DFT results

r2SCAN+rVV10+SOC predicts that a V(Si)⁰ center (site 1 of 3) in hexagonal platinum nickel silicide (Pt₂Ni₁₂Si₇) (space group P6̄) (cell size N_atoms = 42) has a mean density of states in a window of roughly ±0.4 eV centred on E_F of 0.510 states/eV per atom.

DFT-PBEsol predicts that a Ta(Nb) center in cubic iron niobium fluoride (FeNbF₆) (space group Fm3̄m) (site fraction 1/4) has a mean density of states in a window of roughly ±0.4 eV centred on E_F of 0.547 states/eV per atom, a spin polarization around the Fermi energy of -98.16 %, a M_tot per cell of 12 μ_B and a largest atomic spin magnetic moment of 3.459 μ_B.

DFT-PBEsol gives a Pt(Fe) center in full-Heusler Co₂FeSi (12.5% Pt doping) a mean density of states in a window of roughly ±0.4 eV centred on E_F of 0.880 states/eV per atom, a spin polarization around the Fermi energy of -55.02 %, a M_tot per cell of 37.72 μ_B and a largest atomic spin magnetic moment of 2.833 μ_B.

DFT-PBEsol gives a Pt(Pd) center (next to 10 Cu and 2 Pd) in monoclinic Pd₅Cu₇ intermetallic (space group C2/m) (6.67% Pt doping) a mean density of states in a window of roughly ±0.4 eV centred on E_F of 0.570 states/eV per atom.

rVV10 predicts that monoclinic TaW₂S₅Se (space group Cm) has a mean density of states in a window of roughly ±0.4 eV centred on E_F of 0.401 states/eV per atom, a Hill-averaged shear modulus G_H of 34.77 GPa, a VRH Young's modulus of 86.41 GPa and a VRH Poisson's ratio of 0.243.

SCAN+rVV10 gives a neutral Se vacancy (site 1 of 4) in Hf3TaS4Se4 (space group Cm) (24-atom cell) a mean density of states in a window of roughly ±0.4 eV centred on E_F of 0.348 states/eV per atom.

r2SCAN+rVV10 gives an In(Sn) center (site 1 of 3) in tetragonal Fe₅Sn₇ intermetallic (space group I4mm) (site fraction 1/21) a mean density of states in a window of roughly ±0.4 eV centred on E_F of 0.514 states/eV per atom, a spin polarization around the Fermi energy of -16.93 %, a M_tot per cell of 35.92 μ_B and a largest atomic spin magnetic moment of 2.675 μ_B.

DFT-HSE06 gives a V(Ti)⁰ center in tetragonal TiRuAl₅ intermetallic (space group P4/mmm) (cell size N_atoms = 28) a mean density of states in a window of roughly ±0.4 eV centred on E_F of 0.298 states/eV per atom.